Calculated properties

r2SCAN+rVV10 gives a free-standing (110) film of 4 cation layers cut from α-PbO2-type (Pbcn) TiO2 (indexed on a 4.5 × 5.5 × 4.9 Å cell, with 2 HF taken up on each face per 35 Å² cell) (remark: not checked against measurements) a mean bond length of F bound to 1 cation (at the surface) of 1.79 Å, a mean Bader charge of F bound to 1 cation (at the surface) of -0.64 e, a mean bond length of O bound to 3 cations (at the surface) of 1.97 Å, a mean Bader charge of O bound to 3 cations (at the surface) of -1.17 e, a mean bond length of OH bound to 2 cations (at the surface) of 2.01 Å and a mean Bader charge of OH bound to 2 cations (at the surface) of -0.59 e.